Task: estimate the transition-state theory with Eckart tunneling on r²SCAN-D4//ωB97X-D3(BJ) result for the gas-phase reaction Ta(CH3O)2Br3 + CH3OH → Ta(CH3O)3Br2 + HBr (remark: the same calculation in ωB97M-V missed its lab check on rates).
Answer: log10(k∞/cm³ molecule⁻¹ s⁻¹) at 100 °C -13.2, log10(k∞/cm³ molecule⁻¹ s⁻¹) at 200 °C -13.5, log10(k∞/cm³ molecule⁻¹ s⁻¹) at 300 °C -13.7 and log10(k∞/cm³ molecule⁻¹ s⁻¹) at 400 °C -13.8

Task: estimate the ωB97M-V//r²SCAN+rVV10 result for the reaction Hf(HCOO)2* + F* + HCOOH(g) → Hf(HCOO)3* + HF(g) at a top Hf atom (originally bonded to 6 F; already out on the surface, 6.3 Å from its lattice site) on fluorinated m-HfO2(-111) with 18.3 F/nm² (reconstructed surface, 1.31 nm² cell) (remark: not checked against measurements; includes a rearrangement of the surface; the surface has many rebuilt forms, and lower ones may exist; the surface is metastable, as it has a lower form).
Answer: reaction energy of ligand uptake -0.06 eV

Task: estimate the transition-state theory on HSE06-D3(BJ)//r²SCAN+rVV10 result for the etch step (*N)2(*NH)Si(OH) + HF(g) + HF(g) → (*N)(*NH)SiF(OH) + *NH + HF(g) (HF breaking the Si-N back bond (to *N), with a second HF as the proton's relay) on β-Si3N4(0001) with 6.0 OH and 6.0 NH per nm² (1.50 nm² cell) (remark: r2SCAN+rVV10 missed its lab check on barriers; a higher saddle may lie on the way; the saddle may be that of another motion; the surface is metastable, as it has a lower form).
Answer: log₁₀ of the surface reaction rate constant k (s⁻¹) from the adsorbed state at 25 °C -11.5, log₁₀ of the surface reaction rate constant k (s⁻¹) from the adsorbed state at 250 °C -1.3 and log₁₀ of the surface reaction rate constant k (s⁻¹) from the adsorbed state at 600 °C 4.2

Q: What does DFT (PBEsol) give for diffusion of the interstitial B along the coincidence interface of Al3Sc(111) with Ta-terminated WC-type TaN(0001) (domain-matched at 1:4 surface unit cells, 0° twist, TaN carrying strains of -1.6% and -1.6%) (remark: the same calculation in r2SCAN missed its lab check; an idealized interface)?
A: The energy barrier to migration along [10-1] is 1.90 eV, the energy barrier to migration along [-12-1] is 1.90 eV, the lowest activation energy for migration along the boundary minus that in the bulk is 0.27 eV and the migration barrier in the easiest direction minus the bulk's, plus the segregation energy is -0.64 eV.

Q: What does r²SCAN+rVV10 give for the reaction O-Si(OH)(OEt)2* + H2O → O-Si(OH)2(OEt)* + EtOH (co-reactant's ligand exchange; following O-H* + Si(OEt)4 → O-Si(OEt)3* + EtOH and then O-Si(OEt)3* + H2O → O-Si(OH)(OEt)2* + EtOH; the grafted Si is bonded to one O of the surface) on SiO2(101) (α-cristobalite, 4.9 single silanols/nm²) (1.63 nm² surface cell)?
A: The lower limit on νi of the TS imaginary mode is 609 1/cm.

Q: What does DFT (r2SCAN) give for an O atom (bonded to 3 In and 1 Zn; 3.11 Å from the defect) at an O vacancy holding one H (charge +1; as H on metal; the missing O was bonded to 3 In; nearest metals In at 2.0 Å, In at 2.3 Å, In at 2.3 Å, Zn at 3.0 Å and In at 3.4 Å) in amorphous indium-zinc oxide (5:1 In:Zn) (remark: such values missed their lab check; a learned potential made the glass; the sign means little, as η is near 1)?
A: The ¹⁷O NMR quadrupolar coupling parameter C_Q is -2.64 MHz and the EFG asymmetry parameter η is 0.99.

Q: What does DFT (r2SCAN) give for sulfur interstitial migration in TiSi2 in Cmcm (pathway passes through substitutional S on the Si site, with the Si atom kicked out) (remark: not checked against measurements; an unconverged hop may be higher)?
A: The migration energy Em within the (010) plane excluding ZPE is 0.84 eV and the ZPE-corrected diffusion barrier in the (010) plane is 0.81 eV.

Q: What does ωB97X-D3(BJ) give for the gas-phase reaction between WBr5 and SiCl2 yielding the insertion product W(SiBrCl2)Br4 (remark: the bond is only partly broken in the product)?
A: The molar reaction entropy ΔrS at T = 298 K and p = 1 bar is -187.6 J/(mol K) and the ΔZPE of reaction is 6.5 kJ/mol.

Task: estimate the r²SCAN+rVV10 result for an N atom (in C6H18N3Ti; bonded to 2 C and Ti; accepting an H bond from O; one of 3 alike) of the adsorbed product of the step O-H* + Ti(NMe2)4 → O-Ti(NMe2)3* + HNMe2 on hydroxylated h-La2O3(0001) with 10.0 OH nm⁻² (surface coverage 0.83 nm⁻²) (remark: one of several forms of this termination; the surface is metastable, as it has a lower form; the product may have lower forms).
Answer: N–C bond length 1.45 angstrom, N–Ti bond length 1.99 angstrom, H···acceptor distance of the hydrogen bond accepted from O 1.93 angstrom and height above the topmost non-hydrogen atom of the adsorbate-free surface 2.3 angstrom

Q: What does HSE06 on r²SCAN geometries give for an O atom (bonded to 2 In and 2 Zn; 2.56 Å from the defect) at an O vacancy holding one H (charge +1; as H on metal; the missing O was bonded to 4 In; nearest metals In at 2.1 Å, In at 2.2 Å, In at 2.4 Å, In at 2.8 Å and Zn at 3.7 Å) in amorphous indium-zinc oxide (2:1 In:Zn) (remark: such values missed their lab check; a learned potential made the glass; the structure isn't a minimum in HSE06)?
A: The ¹⁷O NMR quadrupolar coupling parameter C_Q is 3.31 MHz.

Task: estimate the rev-vdW-DF2 result for an ordered monolayer of the carboxylic acid C13H26O2 (R-COOH → RCOO* + H*, R = dodecyl, H* on a surface anion) on unfunctionalized RuO2(110) (packing density 3.4 molecules/nm², 2 per supercell) (remark: this kind of calculation missed its lab check; r2SCAN+rVV10's magnetism here may be an artefact; such tilts were far too large; without spin, though the layer may be magnetic).
Answer: mean tilt angle θ of the tails relative to the surface normal 53.5 deg

Q: What does r²SCAN+rVV10 give for the band of the Si-O stretch of OH bonded to Si (mixed with the motion of the slab's own bonds; the lower in wavenumber of 2 such; 7 modes per cell) at the reacting site before the step O-H* + HfCl4 → O-HfCl3* + HCl on Si(111) with a full monolayer of OH groups in on-top sites (1.2 nm² supercell) (remark: an idealized termination)?
A: The intensity-weighted band centre (harmonic) is 802 1/cm and the harmonic band position after H → D exchange is 808 1/cm.